Calculated properties

According to ωB97M-V/C-PCM//B3LYP-D4, the aq. reaction producing H2O + Ge(OH)4 from H2O2 + GeH(OH)3 (undissociated species, c = 1 mol/L, pure H2O as implicit solvent only) (remark: checked against only a few measurements) has a change in Gibbs energy on reaction at 25 °C of -370.6 kJ/mol.

According to LC-ωPBE-D3(BJ)/SMD//B3LYP-D4, the aq. reaction producing Si(OH)4 + AsH3 from H2O + Si(OH)3(AsH2) (undissociated species, c = 1 mol/L, pure H2O as implicit solvent only) (remark: checked against only a few measurements) has a change in Gibbs energy on reaction at 25 °C of -84.3 kJ/mol.

At the PBE0-D3(BJ)/SMD//B3LYP-D4 level, the aqueous reaction HF + SiH(OSiH3)3 → SiHF(OSiH3)2 + SiH3(OH) (undissociated molecules at 1 mol/L in pure water, no explicit solvent) (remark: checked against only a few measurements; the continuum hydrates HF too weakly) shows a change in Gibbs energy on reaction at 25 °C of -24.4 kJ/mol.

According to DLPNO-CCSD(T)/CBS//B3LYP-D4 plus ωB97M-V/SMD solvation, the aqueous reaction HF + Si(OH)(SiH3)3 → SiF(SiH3)3 + H2O (undissociated molecules at 1 mol/L in pure water, no explicit solvent) (remark: checked against only a few measurements; the continuum hydrates HF too weakly) has a change in Gibbs energy on reaction at 25 °C of -30.8 kJ/mol.

According to ωB97M-V/C-PCM//B3LYP-D4, the aq. reaction producing CH3COOH + Ge(GeH3)3(OGeH3) from CH3C(O)OOH + Ge(GeH3)4 (undissociated species, c = 1 mol/L, pure H2O as implicit solvent only) (remark: checked against only a few measurements) has a change in Gibbs energy on reaction at 25 °C of -323.9 kJ/mol.

According to r²SCAN-D4/SMD//B3LYP-D4, the aqueous reaction Si(CH3)3(OSi(CH3)2(OSi(CH3)3)) + H2O → Si(OH)(CH3)3 + Si(CH3)3(OSi(OH)(CH3)2) (undissociated molecules at 1 mol/L in pure water, no explicit solvent) (remark: checked against only a few measurements) has a change in Gibbs energy on reaction at 25 °C of 3.1 kJ/mol.

According to PBE0-D3(BJ)/SMD//B3LYP-D4, the aqueous-phase reaction of Sc(OH)2(OScF2(H2O))(H2O) with H2O to give ScF2(OH)(H2O) and Sc(OH)3(H2O) (undissociated species, c = 1 mol/L, pure H2O as implicit solvent only) (remark: checked against only a few measurements) has a change in Gibbs energy on reaction at 25 °C of 39.1 kJ/mol.

At the r²SCAN-D4/SMD//B3LYP-D4 level, the aqueous reaction H2O + In(OH)2(NHIn(OH)2(H2O))(H2O) → In(OH)2(NH2)(H2O) + In(OH)3(H2O) (undissociated molecules at 1 mol/L in pure water, no explicit solvent) (remark: checked against only a few measurements) shows a change in Gibbs energy on reaction at 25 °C of -3.0 kJ/mol.

At the r²SCAN-D4/SMD//B3LYP-D4 level, the aqueous reaction HF + [BF2(OH)(OSiH3)]⁻ → [BF3(OH)]⁻ + SiH3(OH) (undissociated molecules at 1 mol/L in pure water, no explicit solvent) (remark: ωB97M-V favors borates' fluorination far too much, to judge by measurements; the continuum hydrates HF too weakly; continuum solvation is poor at so high a charge) shows a change in Gibbs energy on reaction at 25 °C of -47.3 kJ/mol.

At the DLPNO-CCSD(T)/CBS//B3LYP-D4 plus ωB97M-V/SMD solvation level, the aqueous reaction NH2OH + SiH2(SiH3)2 → SiH(ONH2)(SiH3)2 + H2 (undissociated molecules at 1 mol/L in pure water, no explicit solvent) (remark: checked against only a few measurements) shows a change in Gibbs energy on reaction at 25 °C of -33.9 kJ/mol.

At the LC-ωPBE-D3(BJ)/SMD//B3LYP-D4 level, the aqueous reaction H2O + Ga(OH)2(NH2)(H2O) → NH3 + Ga(OH)3(H2O) (undissociated molecules at 1 mol/L in pure water, no explicit solvent) (remark: checked against only a few measurements) shows a change in Gibbs energy on reaction at 25 °C of 45.1 kJ/mol.

At the ωB97M-V/C-PCM//B3LYP-D4 level, the aqueous reaction H2O2 + SiH(OH)(PH2)(SiH3) → H2O + Si(OH)2(PH2)(SiH3) (undissociated molecules at 1 mol/L in pure water, no explicit solvent) (remark: checked against only a few measurements) shows a change in Gibbs energy on reaction at 25 °C of -434.2 kJ/mol.

According to LC-ωPBE-D3(BJ)/SMD//B3LYP-D4, the aq. reaction producing CH3COOH + SiF(OH)(SiH3)2 from CH3C(O)OOH + SiHF(SiH3)2 (undissociated species, c = 1 mol/L, pure H2O as implicit solvent only) (remark: checked against only a few measurements) has a change in Gibbs energy on reaction at 25 °C of -437.2 kJ/mol.

According to LC-ωPBE-D3(BJ)/SMD//B3LYP-D4, the formation of SnF(OH)2(CH3) and Sn(OH)3(CH3) from HF and Sn(OH)2(CH3)(OSn(OH)2(CH3)) in an aqueous medium (undissociated species, c = 1 mol/L, pure H2O as implicit solvent only) (remark: checked against only a few measurements; the continuum hydrates HF too weakly) has a change in Gibbs energy on reaction at 25 °C of -49.8 kJ/mol.

At the LC-ωPBE-D3(BJ)/SMD//B3LYP-D4 level, the aq. reaction producing HCl + SiF(SiH3)3 from HF + SiCl(SiH3)3 (undissociated species, c = 1 mol/L, pure H2O as implicit solvent only) (remark: checked against only a few measurements; the continuum hydrates HF too weakly) shows a change in Gibbs energy on reaction at 25 °C of -6.6 kJ/mol.

According to DLPNO-CCSD(T)/CBS//B3LYP-D4 plus ωB97M-V/SMD solvation, the aqueous reaction Si(OH)3(N(CH3)2) + HF → CH3(NHCH3) + SiF(OH)3 (undissociated molecules at 1 mol/L in pure water, no explicit solvent) (remark: checked against only a few measurements; the continuum hydrates HF too weakly) has a change in Gibbs energy on reaction at 25 °C of -97.5 kJ/mol.

According to PBE0-D3(BJ)/SMD//B3LYP-D4, the formation of Nb(O)F(OH)2 and Nb(O)(OH)3 from HF and Nb(O)(OH)2(ONb(O)(OH)2) in an aqueous medium (undissociated species, c = 1 mol/L, pure H2O as implicit solvent only) (remark: checked against only a few measurements; the continuum hydrates HF too weakly) has a change in Gibbs energy on reaction at 25 °C of -27.1 kJ/mol.

At the LC-ωPBE-D3(BJ)/SMD//B3LYP-D4 level, the aqueous reaction HCl + Zn(OH)(OZn(OH)(H2O)2)(H2O)2 → ZnCl(OH)(H2O)2 + Zn(OH)2(H2O)2 (undissociated molecules at 1 mol/L in pure water, no explicit solvent) (remark: checked against only a few measurements) shows a change in Gibbs energy on reaction at 25 °C of -49.0 kJ/mol.

At the ωB97M-V/SMD//B3LYP-D4 level, the aqueous reaction H2O + [Si(OH)3(OAl(OH)3)]⁻ → Si(OH)4 + [Al(OH)4]⁻ (undissociated species, c = 1 mol/L, pure H2O as implicit solvent only) (remark: checked against only a few measurements) shows a change in Gibbs energy on reaction at 25 °C of 23.9 kJ/mol and an electronic energy of reaction of 47.0 kJ/mol.

At the ωB97M-V/SMD//B3LYP-D4 level, the aq. reaction producing SiF4 + Si(OH)4 from HF + Si(OH)3(OSiF3) (undissociated species, c = 1 mol/L, pure H2O as implicit solvent only) (remark: checked against only a few measurements; the continuum hydrates HF too weakly) shows a change in Gibbs energy on reaction at 25 °C of -12.5 kJ/mol and an electronic energy of reaction of -4.9 kJ/mol.

According to DLPNO-CCSD(T)/CBS//B3LYP-D4 plus ωB97M-V/SMD solvation, the aq. reaction producing CH3COOH + Ge(OH)(GeH3)2(SiH3) from CH3C(O)OOH + GeH(GeH3)2(SiH3) (undissociated species, c = 1 mol/L, pure H2O as implicit solvent only) (remark: checked against only a few measurements) has a change in Gibbs energy on reaction at 25 °C of -355.7 kJ/mol.

According to PBE0-D3(BJ)/SMD//B3LYP-D4, the aq. reaction producing Si(OH)2(NH2)(GeH3) + GeH4 from NH3 + Si(OH)2(GeH3)2 (undissociated species, c = 1 mol/L, pure H2O as implicit solvent only) (remark: checked against only a few measurements) has a change in Gibbs energy on reaction at 25 °C of -51.6 kJ/mol.

At the ωB97M-V/C-PCM//B3LYP-D4 level, the aq. reaction producing SiH3(NH2) + SiF(OH)(NHSiH3)2 from HF + Si(OH)(NHSiH3)3 (undissociated species, c = 1 mol/L, pure H2O as implicit solvent only) (remark: checked against only a few measurements) shows a change in Gibbs energy on reaction at 25 °C of -76.6 kJ/mol.

According to ωB97M-V/SMD//B3LYP-D4, the aq. reaction producing CH3COOH + GeH(OH)2(GeH3) from CH3C(O)OOH + GeH2(OH)(GeH3) (undissociated species, c = 1 mol/L, pure H2O as implicit solvent only) (remark: checked against only a few measurements) has a change in Gibbs energy on reaction at 25 °C of -381.7 kJ/mol and an electronic energy of reaction of -390.1 kJ/mol.

At the DLPNO-CCSD(T)/CBS//B3LYP-D4 plus ωB97M-V/SMD solvation level, the aqueous reaction CH6O6Si4 (SMILES C[Si]12O[SiH]3O[SiH](O[SiH](O3)O1)O2) + HF → CH7FO6Si4 (SMILES C[Si]1(F)O[SiH]2O[SiH](O)O[SiH](O2)O1) (undissociated species, c = 1 mol/L, pure H2O as implicit solvent only) (remark: checked against only a few measurements; the continuum hydrates HF too weakly) shows a change in Gibbs energy on reaction at 25 °C of -77.0 kJ/mol.

According to ωB97M-V/SMD//B3LYP-D4, the aqueous reaction H3PO4 + Y(OH)2(OYCl2(H2O))(H2O) → YCl2(OP(O)(OH)2)(H2O) + Y(OH)3(H2O) (undissociated species, c = 1 mol/L, pure H2O as implicit solvent only) (remark: checked against only a few measurements) has a change in Gibbs energy on reaction at 25 °C of -7.8 kJ/mol and an electronic energy of reaction of -6.7 kJ/mol.

At the PBE0-D3(BJ)/SMD//B3LYP-D4 level, the aq. reaction producing SiF(OH)(CH3)2 + SiH3(OH) from Si(OH)(CH3)2(OSiH3) + HF (undissociated species, c = 1 mol/L, pure H2O as implicit solvent only) (remark: checked against only a few measurements; the continuum hydrates HF too weakly) shows a change in Gibbs energy on reaction at 25 °C of -33.6 kJ/mol.

According to r²SCAN-D4/SMD//B3LYP-D4, the aq. reaction producing SiH3F + H2O from HF + SiH3(OH) (undissociated species, c = 1 mol/L, pure H2O as implicit solvent only) (remark: checked against only a few measurements; the continuum hydrates HF too weakly) has a change in Gibbs energy on reaction at 25 °C of -33.2 kJ/mol.

At the ωB97M-V/SMD//B3LYP-D4 level, the aqueous reaction H3PO4 + [SiF3(OB(OH)3)]⁻ → SiF3(OP(O)(OH)2) + [B(OH)4]⁻ (undissociated molecules at 1 mol/L in pure water, no explicit solvent) (remark: checked against only a few measurements) shows a change in Gibbs energy on reaction at 25 °C of 52.0 kJ/mol and an electronic energy of reaction of 53.9 kJ/mol.

According to ωB97M-V/SMD//B3LYP-D4, the aqueous reaction HCl + Zr(OH)3(OSi(OH)3) → Si(OH)4 + ZrCl(OH)3 (undissociated molecules at 1 mol/L in pure water, no explicit solvent) (remark: checked against only a few measurements) has a change in Gibbs energy on reaction at 25 °C of -28.1 kJ/mol and an electronic energy of reaction of -29.2 kJ/mol.

According to ωB97M-V/C-PCM//B3LYP-D4, the aq. reaction producing NH3 + SiCl(NH2)3 from HCl + Si(NH2)4 (undissociated species, c = 1 mol/L, pure H2O as implicit solvent only) (remark: checked against only a few measurements) has a change in Gibbs energy on reaction at 25 °C of -54.1 kJ/mol.

According to LC-ωPBE-D3(BJ)/SMD//B3LYP-D4, the aqueous reaction Si(NH2)3(NHSi(NH2)3) + H3PO4 → Si(NH2)4 + Si(NH2)3(OP(O)(OH)2) (undissociated species, c = 1 mol/L, pure H2O as implicit solvent only) (remark: checked against only a few measurements) has a change in Gibbs energy on reaction at 25 °C of -81.9 kJ/mol.